Simulation summary

A silicon interstitial (Si<sub>i</sub>) in 4H-SiC (4H polytype, charge +1, spin 1/2, about C1 symmetry, nucleus: Si with 4 C at 1.82 to 2.03 Å and 1 Si at 2.35 Å, 3.43 Å from the atom with the most spin) was studied in HSE06 (remark: this charge is never the stable one; probably depends on the cell's size; sensitive to the k-mesh), where its spin density integrated over the atom's Voronoi cell equals 0.067 electrons, its s-projected spin magnetization within the atom's PAW sphere equals 0.005 electrons, its integrated p spin density inside the atomic PAW sphere equals 0.018 electrons and its d-projected spin magnetization within the atom's PAW sphere equals 0.007 electrons.
Within HSE06, a strontium–hydrogen defect pair (Sr<sub>Hf</sub>–H<sub>i</sub>) in baddeleyite-type HfO<sub>2</sub> (charge 0, spin 1/2, about C1 symmetry, nucleus: Hf with 7 O at 2.03 to 2.28 Å, 3.91 Å from the atom with the most spin) (remark: this charge is never the stable one) is found to have a spin density integrated over the atom's Voronoi cell of 0.006 electrons, an integrated p spin density inside the atomic PAW sphere of 0.002 electrons and a d-projected spin magnetization within the atom's PAW sphere of 0.004 electrons.